Calculated properties

PBEsol ΔSCF on HSE06 geometries run on SiO2 on GaN(1-100), O atom (bonded to 1 Si at 1.61 Å and 1 Ga at 1.78 Å with an angle of 140°; 2.9 Å from the defect's centre; 1.2 Å into the amorphous SiO2 from the interface) at an N vacancy (charge +1; 0.6 Å into the GaN from the interface) in a stack (remark: atoms' shifts narrowly missed their lab check; one small model of the interface; atoms move off their sites) finished: ΔBE(O 1s) vs. the interior mean of defect-free amorphous SiO₂ = -0.72 eV, initial-state O 1s CLS vs. the mean line of the defect-free a-SiO₂ interior = 0.28 eV, O 1s binding energy shift arising from final-state effects, relative to the average line inside the amorphous SiO₂ in the absence of the defect = -1.00 eV
LAK ΔSCF on r2SCAN geometries run on non-crystalline In-Ga oxide of metal composition In:Ga = 1:5, O atom (neighbours Ga at 1.89 Å (which has 4 O), Ga at 1.90 Å (4 O), Ga at 2.02 Å (4 O); 1.98 Å from the defect) at an O vacancy (charge 0; the missing O was bonded to 3 Ga; nearest metals Ga at 1.5 Å, Ga at 1.7 Å, Ga at 1.9 Å, Ga at 3.6 Å and Ga at 3.6 Å) (remark: not checked against measurements; a learned potential made the glass) finished: O 1s BE shift vs. mean O BE of the defect-free film = -0.19 eV
r2SCAN ΔSCF run on cuprite Cu₂O, Cu-site Mg neighboring the Cu vacancy (Mg_Cu–V_Cu), charge 0, atom: O with 3 Cu at 1.86 Å and 1 Mg at 2.00 Å, 1.6 Å from the defect (remark: such values missed their lab check) finished: O 1s core-level shift relative to the perfect crystal = -0.39 eV, O 1s initial-state CLS vs. defect-free bulk = -0.48 eV, final-state contribution to the O 1s core-level shift relative to the perfect crystal = 0.09 eV
HSE06 ΔSCF run on non-crystalline Al₂O₃ layer over a non-crystalline In₃GaZn₂O₈ underlayer, O atom (bonded to 3 Al at 1.77 to 1.88 Å; 2.4 Å from the defect's centre; 2.7 Å into the amorphous Al2O3 from the interface) at an O vacancy (charge +2; 3.3 Å into the amorphous Al2O3 from the interface) in a stack (remark: atoms' shifts narrowly missed their lab check; one small model of the interface; includes a wider rearrangement of the stack) finished: ΔBE(O 1s) vs. the interior mean of defect-free amorphous Al₂O₃ = 1.23 eV